DFT results

When HfF4 adsorbed on α-cristobalite SiO2(101) with 2.4 OSiMe3 and 2.4 OH per nm² (coverage 0.61 per nm², intact) is calculated with rev-vdW-DF2//r2SCAN+rVV10 (remark: not checked against measurements; distant slab atoms move, so it may depend on the cell's size; one of several forms of this termination), the adsorption energy (negative if bound) is -0.89 eV.

We ran RPBE-D3//r2SCAN+rVV10 on H2S on amorphous Al2O3 with fluorine at 7.2 per nm² (coverage 0.90 per nm², intact) (remark: not checked against measurements; one small patch, and a learned potential made the glass; the surface is metastable, as it has a lower form; a bond of the surface opens) and found that its adsorption energy (negative if bound) is -0.89 eV.

We ran RPBE-D3//r2SCAN+rVV10 on EtOH adsorbed on fluorinated monoclinic HfO2(001), with 7.6 bridging F per nm² (coverage 0.95 per nm², intact) (remark: not checked against measurements; one of several forms of this termination; the surface is metastable, as it has a lower form) and found that its adsorption energy (negative if bound) is -1.26 eV.

We ran CCSD(T)-corrected RPA+rSE//r2SCAN+rVV10 on CO adsorbed on Si(100)-(2×1), with one H on each dimer atom (coverage 0.85 per nm², intact) (remark: not checked against measurements; at best metastable, as a reacted form is lower in r2SCAN+rVV10) and found that its adsorption energy (negative if bound) is -0.13 eV.